Computed values

Pb2AlTaO6 in Fm-3m was studied in SevenNet-0+D3(BJ) (machine-learned potential), where its polycrystalline longitudinal elastic wave velocity v_l equals 5.545 km/s, its aggregate shear-wave velocity V_S equals 2.972 km/s and its Debye temperature derived from elastic moduli equals 429.4 K. ordered ZnSe0.25S0.5Te0.25 in I-4 was studied in PBEsol, where its polycrystalline longitudinal elastic wave velocity v_l equals 4.601 km/s, its aggregate shear-wave velocity V_S equals 2.442 km/s and its Debye temperature derived from elastic moduli equals 290.2 K. Within GFN1-xTB (tight binding), CuRu7 in Fm-3m is found to have a polycrystalline longitudinal elastic wave velocity v_l of 5.400 km/s, an aggregate shear-wave velocity V_S of 3.071 km/s and a Debye temperature derived from elastic moduli of 420.6 K. Within PBEsol, VNbTi4Si4 in P4/m is found to have a polycrystalline longitudinal elastic wave velocity v_l of 7.886 km/s, an aggregate shear-wave velocity V_S of 4.678 km/s and a Debye temperature derived from elastic moduli of 630.9 K. Ag4Br2I5Cl in Cm was studied in rVV10, where its polycrystalline longitudinal elastic wave velocity v_l equals 2.396 km/s, its aggregate shear-wave velocity V_S equals 1.112 km/s and its Debye temperature derived from elastic moduli equals 117.6 K. CoCuAg8 in Cmmm was studied in PBEsol (remark: not the ground state), where its polycrystalline longitudinal elastic wave velocity v_l equals 4.176 km/s, its aggregate shear-wave velocity V_S equals 1.992 km/s and its Debye temperature derived from elastic moduli equals 267.3 K. ordered Mg0.5Zn0.25Cd0.25Se in Cm was studied in HSE06, where its polycrystalline longitudinal elastic wave velocity v_l equals 4.242 km/s, its aggregate shear-wave velocity V_S equals 2.111 km/s and its Debye temperature derived from elastic moduli equals 237.5 K. Within LDA, VCu2LiSeS3 in Cm is found to have a polycrystalline longitudinal elastic wave velocity v_l of 3.660 km/s, an aggregate shear-wave velocity V_S of 1.926 km/s and a Debye temperature derived from elastic moduli of 235.9 K. Within GFN1-xTB (tight binding), RhIr7 in Fm-3m is found to have a polycrystalline longitudinal elastic wave velocity v_l of 4.215 km/s, an aggregate shear-wave velocity V_S of 2.323 km/s and a Debye temperature derived from elastic moduli of 312.1 K. Ni10SnSb in C2/m was studied in PBEsol, where its polycrystalline longitudinal elastic wave velocity v_l equals 5.576 km/s, its aggregate shear-wave velocity V_S equals 2.764 km/s and its Debye temperature derived from elastic moduli equals 406.6 K. Within PBEsol, ordered HfTa1.5Nb0.5C2 in C2 is found to have a polycrystalline longitudinal elastic wave velocity v_l of 5.697 km/s, an aggregate shear-wave velocity V_S of 3.325 km/s and a Debye temperature derived from elastic moduli of 461.2 K. Al2InSb3 in Imm2 was studied in PBEsol, where its polycrystalline longitudinal elastic wave velocity v_l equals 4.211 km/s, its aggregate shear-wave velocity V_S equals 2.333 km/s and its Debye temperature derived from elastic moduli equals 246.4 K. Within GFN1-xTB (tight binding), Al3GaPAs2Sb in P1 is found to have a polycrystalline longitudinal elastic wave velocity v_l of 4.999 km/s, an aggregate shear-wave velocity V_S of 2.619 km/s and a Debye temperature derived from elastic moduli of 307.3 K. ordered Zn0.25Cd0.75AlAsO in P1 was studied in PBEsol, where its polycrystalline longitudinal elastic wave velocity v_l equals 4.623 km/s, its aggregate shear-wave velocity V_S equals 2.148 km/s and its Debye temperature derived from elastic moduli equals 274.8 K. Within PBEsol, IrTiZr in Imma is found to have a polycrystalline longitudinal elastic wave velocity v_l of 5.249 km/s, an aggregate shear-wave velocity V_S of 2.727 km/s and a Debye temperature derived from elastic moduli of 352.9 K. Within PET-OMat-S (machine-learned potential), SnSrBa in F-43m is found to have a polycrystalline longitudinal elastic wave velocity v_l of 3.015 km/s, an aggregate shear-wave velocity V_S of 1.668 km/s and a Debye temperature derived from elastic moduli of 153.6 K.